Calculated properties

Q: What does HSE06, as a correction to r2SCAN+U+rVV10 give for nickel sulfate (011) (Cmcm)?
A: The ionisation energy by HSE06 is 9.10 eV and the electron affinity by HSE06 at the most stable face is 4.03 eV.

Q: What does HSE06, as a correction to r2SCAN+rVV10 give for a (101)-oriented surface of bismuth gallium sulfide (Bi2Ga4S9) (P2_1/m) (remark: about 1.6 eV more on a face of like energy)?
A: The ionisation energy by HSE06 is 5.33 eV and the electron affinity by HSE06 at the most stable face is 3.15 eV.

Task: estimate the HSE06, as a correction to r2SCAN+rVV10 result for the (010) surface of BiS2 (C2/m).
Answer: ionisation energy by HSE06 5.52 eV and electron affinity by HSE06 3.91 eV

Task: estimate the HSE06, as a correction to r2SCAN+rVV10 result for a (0001)-oriented surface of bismuth tin selenide (Bi2SnSe4) (R-3m).
Answer: ionisation energy by HSE06 5.55 eV and electron affinity by HSE06 4.98 eV

Task: estimate the HSE06, as a correction to r2SCAN+rVV10 result for GeLi2PbS4 (101) (I-42m).
Answer: ionisation energy by HSE06 5.82 eV and electron affinity by HSE06 at the most stable face 2.76 eV

Task: estimate the HSE06, as a correction to r2SCAN+rVV10 result for the (0001) surface of Y2SiCl2 (R-3m).
Answer: ionisation energy by HSE06 4.44 eV and electron affinity by HSE06 at the most stable face 4.17 eV

Task: estimate the HSE06, as a correction to r2SCAN+U+rVV10 result for the (010) surface of MgNiSiO4 (Pnma).
Answer: ionisation energy by HSE06 7.25 eV and electron affinity by HSE06 1.66 eV

Q: What does HSE06, as a correction to r2SCAN+rVV10 give for BCu2InSe4 (101) (I-4)?
A: The ionisation energy by HSE06 is 5.69 eV and the electron affinity by HSE06 is 3.93 eV.

Task: estimate the HSE06, as a correction to r2SCAN+rVV10 result for a (10-14)-oriented surface of geikielite (magnesium titanate) (R-3) (remark: about 1.6 eV less on a face of like energy).
Answer: ionisation energy by HSE06 8.43 eV and electron affinity by HSE06 3.10 eV

Q: What does HSE06, as a correction to r2SCAN+rVV10 give for the (100) surface of LiHgAsO4 (I-4)?
A: The ionisation energy by HSE06 is 8.82 eV and the electron affinity by HSE06 is 5.53 eV.

Task: estimate the HSE06, as a correction to r2SCAN+rVV10 result for the (010) surface of BeGeN2 (Pna21) (against: GaN).
Answer: ionisation energy by HSE06 6.88 eV and electron affinity by HSE06 1.82 eV

Task: estimate the HSE06, as a correction to r2SCAN+rVV10 result for the (010) surface of Ag3AsS4 (Pmn21).
Answer: ionisation energy by HSE06 6.27 eV and electron affinity by HSE06 4.56 eV

Task: estimate the HSE06, as a correction to r2SCAN+rVV10 result for cesium hexafluoroarsenate (11-20) (R-3).
Answer: ionisation energy by HSE06 11.08 eV and electron affinity by HSE06 at the most stable face 2.67 eV

Task: estimate the HSE06, as a correction to r2SCAN+rVV10 result for arsenic trisulfide (010) (P2_1/c).
Answer: ionisation energy by HSE06 6.13 eV and electron affinity by HSE06 at the most stable face 3.62 eV

Task: estimate the HSE06, as a correction to r2SCAN+rVV10 result for the (100) surface of MgSnF4 (C2).
Answer: ionisation energy by HSE06 6.62 eV and electron affinity by HSE06 at the most stable face 2.10 eV

Q: What does HSE06, as a correction to r2SCAN+rVV10 give for the (001) surface of stannite Cu2CdSiTe4 (I-42m)?
A: The ionisation energy by HSE06 is 4.94 eV and the electron affinity by HSE06 at the most stable face is 3.52 eV.

Task: estimate the HSE06, as a correction to r2SCAN+rVV10 result for a (010)-oriented surface of calcium bismuth vanadium oxide (Ca2BiVO6) (Cmc2_1).
Answer: ionisation energy by HSE06 7.34 eV and electron affinity by HSE06 3.23 eV

Task: estimate the HSE06, as a correction to r2SCAN+rVV10 result for a (100)-oriented surface of barium cadmium arsenide (Ba2CdAs2) (Cmc2_1) (atoms: as cut).
Answer: ionisation energy by HSE06 3.79 eV and electron affinity by HSE06 2.61 eV

Q: What does HSE06, as a correction to r2SCAN+rVV10 give for B6Ba2O12Pb (0001) (R-3c)?
A: The ionisation energy by HSE06 is 5.51 eV and the electron affinity by HSE06 is 0.08 eV.

Q: What does HSE06, as a correction to r2SCAN+rVV10 give for a (110)-oriented surface of potassium aluminum telluride (KAlTe2) (I4/mcm) (atoms: as cut)?
A: The ionisation energy by HSE06 is 2.97 eV and the electron affinity by HSE06 is 0.55 eV.

Q: What does HSE06, as a correction to r2SCAN+rVV10 give for zinc-blende beryllium sulfide (110) (F-43m) (atoms: as cut)?
A: The ionisation energy by HSE06 is 6.13 eV and the electron affinity by HSE06 is 2.05 eV.

Task: estimate the HSE06, as a correction to r2SCAN+rVV10 result for NdOPZn (0001) (R-3m) (remark: 4f levels left out).
Answer: ionisation energy by HSE06 4.84 eV and electron affinity by HSE06 at the most stable face 2.84 eV

Q: What does HSE06, as a correction to r2SCAN+rVV10 give for a (010)-oriented surface of cesium samarium cadmium telluride (CsSmCdTe3) (Cmcm) (remark: 4f levels left out)?
A: The ionisation energy by HSE06 is 3.13 eV and the electron affinity by HSE06 at the most stable face is 1.14 eV.

Q: What does HSE06, as a correction to r2SCAN+rVV10 give for the (114) surface of AgIn3Sb2Te2 (P-4m2)?
A: The ionisation energy by HSE06 is 4.98 eV and the electron affinity by HSE06 is 4.37 eV.